The reaction Hf(NMe2)4 → C8H23HfN4* + H* (by C-H scission; Hf(NMe2)4 = tetrakis(dimethylamido)hafnium) at a full inhibitor layer of 2,2,6,6-tetramethyl-3,5-heptanedione (enol) (bound by Hthd → C11H19O2* + ½ H2; 1.9 per nm²) on bare ruthenium(0001) (1.57 nm² periodic slab model) was studied in rev-vdW-DF2//r2SCAN+rVV10 (remark: not checked against measurements), where its E<sub>TS</sub> relative to the separated reactants equals 1.00 eV, its barrier height measured from the adsorbed state equals 1.56 eV and its TS energy on the inhibited surface relative to that on the uninhibited surface, each at its best site equals 3.83 eV. Within ωB97M-V//r2SCAN+rVV10, the reaction O-H* + AlMe3 → O-AlMe2* + CH4 (AlMe3 = trimethylaluminium) at a full inhibitor layer of aniline (bound by aniline + OH* → C6H6N* + H2O; 4.5 per nm²), less one molecule per cell, on non-crystalline Al<sub>2</sub>O<sub>3</sub> with 7.2 surface OH groups per square nanometer (1.11 nm² periodic slab model) (remark: not checked against measurements; one patch of a glass that a learned potential made; the slab has a lower form) is found to have an E<sub>TS</sub> relative to the separated reactants of 0.14 eV, a barrier height measured from the adsorbed state of 1.24 eV, a TS energy on the inhibited surface relative to that on the uninhibited surface, each at its best site of 1.47 eV, a ΔE<sub>rxn</sub> (separated reactants → adsorbed products) of -1.99 eV and a reaction energy from the separated reactants to the separated products of -2.09 eV. The reaction Hf(NMe2)4 → C8H23HfN4* + H* (by C-H scission; Hf(NMe2)4 = tetrakis(dimethylamido)hafnium) at a full inhibitor layer of methanesulfonic acid (bound by MeSO3H → CH3SO3* + ½ H2; 6.1 per nm²) on bare tungsten(110) (1.48 nm² periodic slab model) was studied in r2SCAN+rVV10 (remark: not checked against measurements; an inhibitor lifts off the surface, over an unknown barrier; an unconfirmed saddle; includes a rearrangement of the surface; the inhibitors move aside, over an unknown barrier), where its E<sub>TS</sub> relative to the separated reactants equals 0.63 eV, its barrier height measured from the adsorbed state equals 1.42 eV and its TS energy on the inhibited surface relative to that on the uninhibited surface, each at its best site equals 4.25 eV. The reaction [C5H7O2]* + Ru(tmm)(CO)3 → [C5H7O2]Ru(tmm)(CO)2* + CO (Ru(tmm)(CO)3 = tricarbonyl(trimethylenemethane)ruthenium) at a full inhibitor layer of acetylacetone (enol) (bound by Hacac + OH* → C5H7O2* + H2O; 2.8 per nm²), less one molecule per cell, on wz-CoO(0001) with 5.7 bridging OH nm⁻², as a model of the native oxide on cobalt (1.40 nm² periodic slab model) was studied in optB88-vdW//r2SCAN+rVV10 (remark: not checked against measurements; a higher saddle may lie on the way; this method nearly closes the oxide's gap), where its E<sub>TS</sub> relative to the separated reactants equals 1.82 eV and its barrier height measured from the adsorbed state equals 2.60 eV. Within rev-vdW-DF2//r2SCAN+rVV10, the reaction [C4H9S]* + SiH3(NiPr2) → NiPr2* + [C4H9S]SiH3 (SiH3(NiPr2) = (diisopropylamino)silane) at a full inhibitor layer of butanethiol (bound by BuSH → C4H9S* + ½ H2; 6.1 per nm²) on bare copper(111) (1.48 nm² periodic slab model) (remark: not checked against measurements; a surface atom is drawn up, over an unknown barrier; an inhibitor lifts off the surface, over an unknown barrier; from a constrained structure, not a true saddle) is found to have an E<sub>TS</sub> relative to the separated reactants of 3.04 eV and a barrier height measured from the adsorbed state of 3.39 eV. The reaction [C4H10O3P]H* + MoO2Cl2 → [C4H10O3P]MoOCl2(OH)* at a full inhibitor layer of butylphosphonic acid (bound by BuPO3H2 + OH* → PC4H10O3* + H2O; 4.5 per nm²), less one molecule per cell, on hydroxylated m-ZrO<sub>2</sub>(-111) with 4.5 bridging OH/nm² (1.33 nm² periodic slab model) was studied in HSE06-D3(BJ)//r2SCAN+rVV10 (remark: not checked against measurements; an unconfirmed saddle; the reference layer relaxed to a lower form), where its E<sub>TS</sub> relative to the separated reactants equals 0.70 eV and its barrier height measured from the adsorbed state equals 1.72 eV. The reaction O-H* + MoCl5 → O-MoCl4* + HCl at a full inhibitor layer of pinacolborane (bound by HBpin + H* → BC6H12O2* + H2; 2.8 per nm²) on non-crystalline SiO<sub>2</sub> with 4.1 surface OH groups per square nanometer (1.45 nm² periodic slab model) was studied in HSE06-D3(BJ)//r2SCAN+rVV10 (remark: not checked against measurements; one patch of a glass that a learned potential made; the reference layer relaxed to a lower form; the slab has a lower form), where its E<sub>TS</sub> relative to the separated reactants equals 1.68 eV, its barrier height measured from the adsorbed state equals 2.43 eV, its TS energy on the inhibited surface relative to that on the uninhibited surface, each at its best site equals 2.19 eV, its ΔE<sub>rxn</sub> (separated reactants → adsorbed products) equals 1.42 eV and its reaction energy from the separated reactants to the separated products equals 1.44 eV. The reaction PH3(g) → PH2* + H* (dissociative adsorption) at the two atoms of one dimer (bare Si and bare Si) on clean Si(001)-2×1, with one P atom just under the site (2.36 nm² cell) was studied in r2SCAN+rVV10 (remark: this method missed its lab check on barriers), where its E<sub>TS</sub> relative to separated reactants equals -0.61 eV and its reverse activation energy equals 1.84 eV. The reaction Si-O + HBr → Si-Br + H-O of one molecule with one Si-O bond in methyl-terminated OSG (SiCOH) with Me/Si ≈ 0.67 (Si<sub>27</sub>C<sub>18</sub>O<sub>45</sub>H<sub>54</sub> cell) (scissile bond of 1.63 Å chosen to give a low-energy transition structure, attacked Si center bearing 3 O and 1 C, departing O 2-fold coordinated by Si with a bond angle of 140°) was studied in r2SCAN on r2SCAN+rVV10 geometries (remark: barely checked against measurements; the glass is a bond-switching model; probably about 0.2 eV too low, to judge by coupled cluster on molecules), where its transition state energy E<sub>TS</sub> (referenced to the free gas and pristine glass) equals 1.08 eV and its energy barrier relative to the most stable pre-reaction complex at the bond equals 1.20 eV. Within HSE06-D3(BJ)//r2SCAN+rVV10, the reaction Ru(tmm)(CO)3 → Ru(tmm)(CO)2* + CO (Ru(tmm)(CO)3 = tricarbonyl(trimethylenemethane)ruthenium) at a full inhibitor layer of butylphosphonic acid (bound by BuPO3H2 + OH* → PC4H10O3* + H2O; 5.6 per nm²), less one molecule per cell, on Cu<sub>2</sub>O(100) with a bridging OH density of 5.6 nm⁻², as a model of the native oxide on Cu (1.43 nm² periodic slab model) (remark: not checked against measurements; a structure isn't fully relaxed; a surface atom is drawn up, over an unknown barrier; from a constrained structure, not a true saddle; the reference layer relaxed to a lower form) is found to have an E<sub>TS</sub> relative to the separated reactants of 3.64 eV, a barrier height measured from the adsorbed state of 4.24 eV and a TS energy on the inhibited surface relative to that on the uninhibited surface, each at its best site of 2.61 eV. Within optB88-vdW//r2SCAN+rVV10, the reaction HfCl4 → HfCl3* + Cl* at a full inhibitor layer of aniline (bound by aniline + OH* → C6H6N* + H2O; 3.8 per nm²) on model Ru native oxide: disordered RuO<sub>2</sub> overlayer on Ru(0001), 3.8 OH per nm² (1.57 nm² periodic slab model) (remark: not checked against measurements; its electronic state is in doubt; one patch of a glass that a learned potential made; the top may be a constrained point on the way into the layer) is found to have an E<sub>TS</sub> relative to the separated reactants of 0.80 eV and a TS energy on the inhibited surface relative to that on the uninhibited surface, each at its best site of 2.65 eV. The reaction [C2H3O2]* + Hf(OiPr)4 → OiPr* + [C2H3O2]Hf(OiPr)3 (Hf(OiPr)4 = tetraisopropoxohafnium) at a full inhibitor layer of acetic acid (bound by AcOH + NH2* → C2H3O2* + NH3; 4.3 per nm²) on NH<sub>2</sub>/NH-terminated amorphous Si<sub>3</sub>N<sub>4</sub> (4.3 NH<sub>2</sub>/nm², 4.3 NH/nm²) (1.16 nm² periodic slab model) was studied in optB88-vdW//r2SCAN+rVV10 (remark: not checked against measurements; its edge-sharing tetrahedra may be unusually reactive; one patch of a glass that a learned potential made; the slab has a lower form), where its E<sub>TS</sub> relative to the separated reactants equals 1.15 eV, its ΔE<sub>rxn</sub> (separated reactants → adsorbed products) equals -0.43 eV and its reaction energy from the separated reactants to the separated products equals -0.41 eV. The reaction O-[C3H7Cl2Si]* + HfCp(NMe2)3 → O-Hf(C5H5)(NMe2)2* + [C3H7Cl2Si]NMe2* (HfCp(NMe2)3 = (cyclopentadienyl)tris(dimethylamido)hafnium) at a full inhibitor layer of trichloro(propyl)silane (bound by Si(nPr)Cl3 + H* → SiC3H7Cl2* + HCl; 2.5 per nm²), less one molecule per cell, on amorphous HfO2 with 6.7 OH per nm² (1.19 nm² cell) was studied in r2SCAN+rVV10 (remark: not checked against measurements; one patch of a glass that a learned potential made), where its E<sub>TS</sub> relative to the separated reactants equals 0.95 eV and its barrier height measured from the adsorbed state equals 2.03 eV. Within rev-vdW-DF2//r2SCAN+rVV10, the reaction [C6H6N]* + HfCl4 → Cl* + [C6H6N]HfCl3 at a full inhibitor layer of aniline (bound by aniline + OH* → C6H6N* + H2O; 4.3 per nm²), less one molecule per cell, on amorphous InGaZnO4 with 6.9 OH per nm² (1.16 nm² cell) (remark: not checked against measurements; from a constrained structure, not a true saddle; one patch of a glass that a learned potential made; the slab has a lower form) is found to have an E<sub>TS</sub> relative to the separated reactants of -0.09 eV and a barrier height measured from the adsorbed state of 0.95 eV. The reaction Si-N + HF → Si-F + H-N of one molecule with one Si-N bond in non-crystalline SiCN hydrogenated to 21 at.% H (cell formula Si<sub>46</sub>N<sub>32</sub>C<sub>26</sub>H<sub>28</sub>) (cleavage of one typical 1.79 Å bond between the attacked Si (bonded to 3 N, 1 C) and N (bonded to 3 Si, at 116° and 120° to the cleaved bond)) was studied in rev-vdW-DF2 on r2SCAN+rVV10 geometries (remark: barely checked against measurements; the glass is a bond-switching model; this glass's gap and easiest reactions may be those of defects; probably about 0.2 eV too low, to judge by coupled cluster on molecules; the attacked bond doesn't fully break; a higher saddle may lie on the way), where its transition state energy E<sub>TS</sub> (referenced to the free gas and pristine glass) equals 0.82 eV and its energy barrier relative to the most stable pre-reaction complex at the bond equals 1.50 eV. The reaction [C4H7O]* + Ru(EtCp)2 → EtCp* + [C4H7O]Ru(EtCp)* (Ru(EtCp)2 = bis(ethylcyclopentadienyl)ruthenium) at a full inhibitor layer of butanal (bound by butanal → C4H7O* + ½ H2; 6.1 per nm²), less one molecule per cell, on bare Co(0001) (1.47 nm² cell) was studied in r2SCAN+rVV10 (remark: not checked against measurements; a structure isn't fully relaxed; from a constrained structure, not a true saddle; the reference layer relaxed to a lower form), where its E<sub>TS</sub> relative to the separated reactants equals 5.74 eV and its barrier height measured from the adsorbed state equals 6.17 eV.